- aqueous Ga(OH)2(H2O)-SbH2, before any attack on the bond shown by the dash: ωB97M-V/SMD//B3LYP-D4 Ga-Sb Wiberg bond order (bond to the leaving group) 0.97, intrinsic atomic orbital charge on the central Ga 1.00 e, intrinsic atomic orbital charge on the leaving Sb 0.12 e, HOMO energy -8.536 eV, LUMO energy (may be a diffuse state) 0.557 eV
- TS2 (GaCl2(H2O)-SbH2 + HCl, Ga–Sb cleavage, GaSb cluster model, aq.), 3 further explicit waters, etchant at 1 mol/L, its parts already together, a path on which the metal first binds the new group; at this point: H transfer: ωB97M-V/SMD//B3LYP-D4 Ga-Sb Wiberg bond order (bond to the leaving group) 0.85, intrinsic atomic orbital charge on the central Ga 0.59 e, intrinsic atomic orbital charge on the leaving Sb 0.54 e
- intermediate in the aqueous oxidation of the Ga-Sb bond of GaCl2(H2O)-SbH2 (a cluster model of GaSb) by H2O2, 3 further explicit waters, etchant at 1 mol/L, multistep oxidation; at this point: with the bond whole and no new group other than water on the metal after the oxidant has split: ωB97M-V/SMD//B3LYP-D4 Ga-Sb Wiberg bond order (bond to the leaving group) 0.69, intrinsic atomic orbital charge on the central Ga 0.80 e, intrinsic atomic orbital charge on the leaving Sb 1.13 e
- first intermediate in the aqueous oxidation of the Ga-Sb bond of GaCl2(H2O)-SbH2 (a cluster model of GaSb) by Br2, 3 further explicit waters, etchant at 1 mol/L, multistep oxidation; at this point: with the bond whole and no new group other than water on the metal after the oxidant has split: ωB97M-V/SMD//B3LYP-D4 Ga-Sb Wiberg bond order (bond to the leaving group) 0.72, intrinsic atomic orbital charge on the central Ga 0.82 e, intrinsic atomic orbital charge on the leaving Sb 0.87 e
- TS2 (Ga(OH)2(H2O)-SbH2 + HCl, Ga–Sb cleavage, GaSb cluster model, aq.), 3 further explicit waters, etchant at 1 mol/L, its parts already together, a path on which the metal first binds the new group; at this point: 2 H transfers: ωB97M-V/SMD//B3LYP-D4 Ga-Sb Wiberg bond order (bond to the leaving group) 0.81, intrinsic atomic orbital charge on the central Ga 0.93 e, intrinsic atomic orbital charge on the leaving Sb 0.43 e